r²SCAN-D4//ωB97X-D3(BJ) gives the gas-phase dissociative electron attachment e⁻ + SnCl2(OEt) → SnCl(OEt)⁻ + Cl (remark: not checked against measurements) a thermochemical threshold energy at 0 K of 0.87 eV.